Computed values

* H interstitial in an amorphous In-Ti mixed oxide (In:Ti = 5:1 by moles of metal), N = 155 atoms, sample 1: HISS + transition-state theory with r²SCAN prefactors (remark: a learned potential made the glass; the activation energy is too high, to judge by measurements on In-Ga-Zn oxides; the highest saddle's energy is only estimated) activation energy of the defect's diffusivity at charge +1, 100 to 400 °C 1.61 eV, log10 of the Arrhenius prefactor of the diffusivity in cm²/s for charge +1 between 100 and 400 °C -0.1